DFT results

Calculations on the gas-phase reaction AlH2(iPr-amd) → AlH(CH3CH(CH3)NC(CH2)NCH(CH3)CH3) + H2 (iPr-amd: N,N'-diisopropylacetamidinate) with ωB97M(2)//PBE0-D3(BJ) (remark: the same calculation in ωB97M-V missed its lab check on main-group barriers) yield an activation enthalpy ΔH‡ at 298 K, one step of 216.9 kJ/mol. With HSE06, we obtain for an Ir_{Hf} center in baddeleyite-type hafnium oxide (net spin 1 μB at charge -4 and 0 μB at charge -5, in a metastable form at charge -4) (remark: it has rearranged away from the named sites; one charge is never the lowest (negative U)) a (−4/−5) level relative to the valence band maximum of 4.50 eV and a (−4/−5) level's depth below the conduction band minimum of 1.22 eV. With r2SCAN + transition-state theory with r2SCAN vibrations, we obtain for Al-Mo divacancy in Al8Mo3 in C2/m (cell with β = 101°) (remark: this method missed its lab check on diffusion in compounds; a lower path may exist; uses lower magnetic states in which it wasn't relaxed; the path runs obliquely to this direction) a lg D of the migrating defect in the [100] direction (a axis), D in cm² s⁻¹, 300 °C of -34.2. Calculations on an O atom (bonded to 1 In, 2 Ga and 1 Zn at 1.92 to 2.15 Å) in InGaZnO4 with an amorphous structure (defect-free, quenched sample 5) with LAK on r2SCAN geometries (remark: such values missed their lab check; a learned potential made the glass) yield a NQCC C_Q for ¹⁷O of 1.31 MHz. With harmonic transition-state theory on rev-vdW-DF2, we obtain for Si2H6* → SiH3SiH2* + H* on Mo(110) precovered with 4.5 N(CH3)2/nm² (1.12 nm² cell) (remark: this method missed its lab check on clean surfaces' barriers; the layer rearranges into a higher form than its reference, and a lower one may exist; an adsorbed state may be short-lived; the saddle is mainly another motion than the bond's breaking) a base-10 logarithm of the per-site reverse rate constant in s⁻¹ at 300 °C and unit coverages of -10.7. With HSE06, we obtain for monoclinic (P21/c) ZrO2 with Ge on 3.12% of the cation sites and Ti on 3.12% of the cation sites (stress-free, one quasi-random Zr30GeTiO64 cell) (remark: not checked against measurements) a shortest axis of the pseudocubic unit cell of 5.133 Å, a pseudocubic lattice parameter b_pc, with a_pc ≤ b_pc ≤ c_pc of 5.157 Å and a max(a_pc, b_pc, c_pc) of 5.338 Å. Calculations on the decomposition of adsorbed Ru(acac)2 to adsorbed Ru(acac) and adsorbed acetylacetonate on Ru(0001) (acac: acetylacetonate) with r2SCAN+rVV10//rev-vdW-DF2 (remark: this method puts whole depositions too far uphill) yield a reaction energy at infinite separation of the adsorbed species of 0.33 eV. With r2SCAN+rVV10, we obtain for monoclinic (P21/c) ZrO2 with Y on 12.5% of the cation sites and compensating vacancies on 3.12% of the O sites (clamped to the polar phase's (111) plane at +2% biaxial strain, in its own lowest orientation, one quasi-random Zr28Y4O62 cell) (remark: not checked against measurements) a shortest axis of the pseudocubic unit cell of 5.042 Å, a pseudocubic lattice parameter b_pc, with a_pc ≤ b_pc ≤ c_pc of 5.170 Å and a max(a_pc, b_pc, c_pc) of 5.357 Å. Calculations on the gas-phase reaction Ti(OtBu)4 → Ti(OH)(OtBu)3 + Me2C=CH2 with r2SCAN-D4//PBE0-D3(BJ) (remark: not checked against measurements) yield a ΔH‡_298K for a single step of 203.7 kJ/mol. Calculations on a pair of neutral Ti and Au atoms in vacuum (lowest electronic state found, spin-unrestricted) with scalar-relativistic Hartree-Fock (remark: unlike r2SCAN's) yield an excess of α over β electrons at an interatomic distance of 0.35 Å of 1. With PBEsol + dilute-defect thermodynamics, we obtain for nickel monosilicide in Pnma, No. 62 (0.2 at.% excess Si) (remark: the same calculation in r2SCAN missed its lab check on diffusion in compounds) a Q_eff (E_f + E_m) for diffusion via Si vacancies, ∥ a, 300 °C of 4.35 eV, a Q_2V,eff (∥ a, 300 °C), E_f,2V + E_m,2V of 3.60 eV, a Q_eff (E_f + E_m) for diffusion via Ni interstitials, ∥ a, 300 °C of 4.56 eV and a Q_eff (E_f + E_m) for diffusion via Si interstitials, ∥ a, 300 °C of 3.35 eV. Calculations on the band of the rock of NH2 bonded to Al (mixed with the Al-N stretch of NH2 bonded to Al; motion of the slab's own bonds; 7 modes per cell) at the reacting site before the step N-H* + HfCl4 → N-HfCl3* + HCl on AlN(10-10), with one NH2 on each top Al and one H on each top N (0.9 nm² cell) with r2SCAN+rVV10 yield a ν̃_harm of the band's lowest-wavenumber component of 726 cm-1, a highest harmonic frequency in the band of 754 cm-1, a band position in the harmonic approximation with the electric vector perpendicular to the surface of 743 cm-1 and an IR frequency in the harmonic approximation, with the E-field along the surface of 731 cm-1. With TASK on r2SCAN geometries, we obtain for germanium (space group Fd-3m) substitutionally doped with arsenic to 2.0×10²⁰ atoms/cm³ (0.463 atomic percent) (periodic array of neutral dopants, at the undoped r2SCAN lattice, no spin-orbit coupling, conduction band edge taken at L) (remark: the same calculation in HSE06 missed its lab check; the sampled k-points may miss some valleys) an E_F − E_V of 0.952 eV, a blue shift of the absorption edge of 0.266 eV, an optical (conductivity) effective mass of electrons of 0.145 m_0 and an intraband plasma frequency of 1.39 eV. With RPBE//rev-vdW-DF2, we obtain for cleavage of hydrogen from surface-bound SiHN(CH3)2, with SiN(CH3)2 and H both staying adsorbed, on Mo3Si(110) terminated by silicon (remark: not checked against measurements) a reaction energy at infinite separation of the adsorbed species of 0.31 eV. Calculations on tetrakis(dimethylamido)hafnium adsorbed on methylated amorphous SiO2 (a model of SiOCH), with 2.8 Si-CH3 and 1.4 OH per nm² (1.45 nm² cell) with transition-state theory on HSE06-D3(BJ)//r2SCAN+rVV10 (remark: not checked against measurements; one patch of a glass that a learned potential made; the slab may have a lower form) yield an Arrhenius activation energy for molecular desorption (250 °C) of 1.07 eV, a log10 of the rate coefficient for molecular desorption in s⁻¹ at 150 °C of 9.4 and a log10 of the rate coefficient for molecular desorption in s⁻¹ at 250 °C of 11.9. Calculations on cleavage of fluorine from surface-bound SiFI2, with SiI2 and F both staying adsorbed, on NbSi2(10-12) terminated by silicon with rev-vdW-DF2 yield a stretched F-Si bond length in the TS geometry (bond breaking) of 2.16 Å, a ν‡ (magnitude of the imaginary frequency, fixed slab) of 153 cm-1, a Bader charge on the adsorbate in the transition state (net) of -0.83 e and an E_ZPE(TS) − E_ZPE(IS) of -0.03 eV. With harmonic transition-state theory on RPBE//rev-vdW-DF2, we obtain for the reaction between surface-bound SiF and H that leaves HF and Si adsorbed on a δ-Ni2Si(100) surface terminated by nickel (Miller indices for b < a < c) a log10 of the forward rate constant in s⁻¹ at 200 °C, per site at unit coverages of -8.4, a log10 of the forward rate constant in s⁻¹ at 300 °C, per site at unit coverages of -4.7 and a log10 of the forward rate constant in s⁻¹ at 400 °C, per site at unit coverages of -2.1. Calculations on HNMe2 adsorbed on amorphous Al2O3 with 7.2 OH per nm² (coverage 0.90 per nm², intact) with r2SCAN+rVV10 (remark: one small patch, and a learned potential made the glass; the surface is metastable, as it has a lower form) yield a shortest bond from adsorbate N to surface Al of 2.06 Å, a largest change in C-N bond length on adsorption of 0.028 Å and a largest change in C-H bond length on adsorption of -0.013 Å. With rev-vdW-DF2//r2SCAN+rVV10, we obtain for the reaction ethanedithiol → C2H5S2* + H* (by S-H scission, on the surface's metal atoms; ethanedithiol = 1,2-ethanedithiol) on bare TiN(100) (1.16 nm² cell) (remark: r2SCAN+rVV10 missed its lab check on barriers; a structure isn't fully relaxed; its electronic state is in doubt) a transition-state energy relative to the adsorbed state of 0.63 eV. With HSE06 on r2SCAN geometries, we obtain for an In atom (with a share of the trapped electrons; neighbours O at 2.11, 2.14 and 2.15 Å; nearest metal Zn at 2.59 Å; 2.41 Å from the defect) at interstitial H (charge -1; as a hydroxyl; nearest metals In at 2.4 Å, Zn at 2.5 Å, Zn at 2.6 Å, Zn at 2.8 Å and Zn at 2.9 Å) in amorphous indium-zinc oxide (1:3 In:Zn) (remark: such values missed their lab check, which had only other elements; a learned potential made the glass; it may ionize in a larger cell; metals trap two of the electrons, and in HSE06 such forms are almost never as stable as charge +1; includes a lasting rearrangement of the glass) a ¹¹⁵In NQCC (C_Q) of -381 MHz and an asymmetry parameter η of the electric field gradient tensor of 0.05. Calculations on Mn substituting for Cu at the (211) twin boundary in θ-CuAl2 (2.71 solute atoms per nm²) with LDA (remark: may include another fault beside the boundary; the functionals differ on the solute's moment) yield a moment on the Mn solute atom of 1.11 μB. With r2SCAN on r2SCAN+rVV10 geometries, we obtain for a Si atom (in C3H9Si; bonded to 3 C, and to O of the surface) of reacted SiMe3Cl (split into C3H9Si (on O) and Cl (on Mg)) on clean (100)-oriented MgO surface (coverage 0.71 per nm²) (remark: other products may be lower) a ground-state q_Bader(Si) of 2.88 e, a Q_Bader of Si (final state, incl. core-hole charge) of 2.17 e and a gain in QTAIM electron population of the adsorbate due to the core hole (exaggerates the charge transfer) of 0.27. With rev-vdW-DF2, we obtain for solid Ru(C9H12)(C10H8) (C9H12 has SMILES C1=CC2CC=CC(C1)C2, C10H8 has SMILES c1ccc2ccccc2c1) (molecular crystal, space group P-1, 2 formula units per primitive cell) (remark: this method missed its lab check on differences between like compounds) a zero-point energy contribution to the sublimation enthalpy of -2.7 kJ/mol. Calculations on the gas-phase reaction Al(NEtMe)3 → Al(NEtMe)2 + NEtMe with r2SCAN-D4//PBE0-D3(BJ) (remark: not checked against measurements) yield an enthalpy of bond dissociation at 298 K of 348.7 kJ/mol.